Computed values

When an O atom (bonded to 1 In, 1 Ga and 2 Zn at 1.89 to 2.19 Å) in amorphous In-Ga-Zn-O (In:Ga:Zn = 2:1:2) (defect-free, quenched sample 4) is calculated with HSE06 on r2SCAN geometries (remark: such values missed their lab check; a learned potential made the glass), the oxygen-17 quadrupolar coupling C_Q is 3.57 MHz.
When atomic Cl adsorbed on bare Si0.5Ge0.5(100), with buckled dimers (p(2×2)) (coverage 0.82 per nm²) is calculated with RPBE-D3//r2SCAN+rVV10 (remark: the same calculation in r2SCAN+rVV10 missed its lab check; one random arrangement of the alloy), the binding energy to the surface (negative if bound) is -3.52 eV and the adsorption energy referenced to half a gas-phase Cl2 molecule is -2.23 eV.
We ran rev-vdW-DF2 on the loss of one H atom from adsorbed CH3OH to the Ru(10-15) surface, leaving CH3O* and H* (remark: not checked against measurements) and found that its ΔE of reaction with adsorbates at infinite separation is -0.82 eV.
When the reaction [VOCl(H2O)4]⁺ ⇌ [VOCl(OH)(H2O)2] + H2O + H⁺ in aqueous solution is calculated with ωB97M-V/C-PCM//B3LYP-D4 with no outer waters and a literature proton hydration energy (remark: the same calculation in ωB97M-V/SMD missed its lab check), the ionisation constant pKa at 25 °C is -1.7.
When Ta(NH2)I* dissociation into TaI* + NH2* on the nitrogen-terminated (10-11) surface of ε-TaN is calculated with harmonic transition-state theory on r2SCAN+rVV10//rev-vdW-DF2 (remark: the same calculation in rev-vdW-DF2 missed its lab check on barriers), the log10(k_f/s⁻¹) at 200 °C is 5.5, the log10(k_f/s⁻¹) at 300 °C is 6.8, the log10(k_f/s⁻¹) at 400 °C is 7.7 and the log10(k_rev/s⁻¹) at 300 °C, per site at unit coverages is 6.5.
We ran r2SCAN+rVV10 on free-standing monolayer WS2 (2H) under 4% biaxial tension (remark: such values missed their lab check) and found that its VBM w.r.t. vacuum is -5.69 eV.
We ran r2SCAN+rVV10 on Nb(NMe2)5 adsorbed on bare Cu(111) (coverage 0.67 per nm², intact) and found that its E_def(surface) is 0.00 eV, its adsorbate contribution to the deformation energy is 0.05 eV, its adsorbate-surface interaction energy relative to the deformed fragments is -1.28 eV and its change in nonlocal dispersion energy on adsorption is -0.83 eV.
We ran HISS on fluorine interstitial defect in a-Ga-Zn-O, Ga/Zn = 5/1 (at a site where it rests at charge -1 as a fluoride ion, with F bonded to Ga at 1.95 Å, Ga at 2.09 Å, Fermi level at the conduction band minimum, against ½F2) (remark: a learned potential made the glass; not checked against measurements; one site in one model) and found that its E_f (q = -1) is -3.91 eV.
We ran RPBE//rev-vdW-DF2 on the reaction N2H4* → 2 NH2* on N/Ti-terminated TiN(100) and found that its E_a from the adsorbed reactant is 0.40 eV and its E_a,app (from the gas-phase reactant) is 0.13 eV.
We ran harmonic transition-state theory on rev-vdW-DF2 on the surface reaction CH3OH_ads → CH3O_ads + H_ads on RhAl(110), Al/Rh termination (remark: this method missed its lab check on barriers) and found that its log10(k_f/s⁻¹) at 200 °C is 9.2, its log10(k_f/s⁻¹) at 300 °C is 9.8, its log10(k_f/s⁻¹) at 400 °C is 10.2, its log10(k_rev/s⁻¹) at 300 °C, per site at unit coverages is 3.2 and its common logarithm of the reaction probability per molecule striking the surface from the gas at 300 °C is -0.6.
We ran LAK + Landauer transport on O at the Σ11 (113)[1-10] symmetric tilt grain boundary in fcc Ir (substituting for Ir, 2.72 solute atoms per nm²) (remark: the same calculation in r2SCAN missed its lab check on pure metals' clean boundaries) and found that its change in specific resistance relative to the clean grain boundary is 0.189 fΩ m², its area-specific resistance is 0.489 fΩ m², its electron reflection coefficient R (mean) is 49.5 % and its area-normalized Landauer conductance is 1.013 ×10¹⁵ S/m².
When the splitting of surface-bound SiI3N(C(CH3)(NCH(CH3)2))(CH(CH3)2) into surface-bound SiI3 and N,N'-diisopropylacetamidinate fragments on the Si-terminated (111) face of CoSi2 (iPr-amd: N,N'-diisopropylacetamidinate) is calculated with RPBE//rev-vdW-DF2 (remark: not checked against measurements; a lower, chelated state may have been missed), the ΔE of reaction with adsorbates at infinite separation is -0.96 eV.